With transition-state theory on ωB97M-V//r2SCAN+rVV10, we obtain for the reaction AsH3(g) + Cl* → AsH2* + HCl(g) (exchange with a surface group; the molecule's H atom bonds to the surface group's Cl atom, and the rest of the molecule stays on the surface) at a surface Ga atom on otherwise clean (110)-oriented GaSb surface (a neighbouring Sb bears H, 1.58 nm² cell) (remark: not checked against measurements; the products lie above the transition state) a log10 r (r in s⁻¹ per free site), from the gas phase at 1 Torr and 400 °C of 2.6, a log10 r (r in s⁻¹ per free site), from the gas phase at 1 Torr and 550 °C of 2.8, a log10 r (r in s⁻¹ per free site), from the gas phase at 1 Torr and 700 °C of 2.9, a log₁₀ of the first-order rate constant for reaction from the adsorbed state, in s⁻¹, at 400 °C of 7.2, a log₁₀ of the first-order rate constant for reaction from the adsorbed state, in s⁻¹, at 550 °C of 8.3 and a log₁₀ of the first-order rate constant for reaction from the adsorbed state, in s⁻¹, at 700 °C of 9.1.

Calculations on the etch step (*O)SiF3 + HCl(g) → *OH + SiClF3(g) (HCl breaking the last Si-O back bond; once the site has reacted with 2 HF; the site also has a dative bond to *NH2) on a-Si<sub>2</sub>N<sub>2</sub>O slab carrying 1.7 NH<sub>2</sub>, 3.4 OH and 3.4 NH per nm² of surface (at the Si that starts bonded to F at 1.64, F at 1.64, F at 1.67, N at 1.75 and O at 1.77 Å, whose 1.77 Å bond breaks, 1.18 nm² cell) with transition-state theory on RPBE//r2SCAN+rVV10 (remark: r2SCAN+rVV10 missed its lab check on barriers; a higher saddle may lie on the way; its edge-sharing tetrahedra may be unusually reactive; one patch of a glass that a learned potential made; one site of one small amorphous model; the reference surface relaxed to a lower form; the surface is metastable, as it has a lower form) yield a log₁₀ of the barrier-crossing rate (s⁻¹ per free site) from the gas phase at 25 °C and 1 Torr of -43.0, a log₁₀ of the barrier-crossing rate (s⁻¹ per free site) from the gas phase at 250 °C and 1 Torr of -23.6 and a log₁₀ of the barrier-crossing rate (s⁻¹ per free site) from the gas phase at 600 °C and 1 Torr of -13.2.